Mn at the Σ19 (116)[1-10] symmetric tilt grain boundary in bcc Mo, one solute atom per 0.61 nm² by r²SCAN (remark: this method missed its lab check) -> segregation energy at the preferred site with respect to the substitutional position in bulk Mo (negative = exothermic) -0.77 eV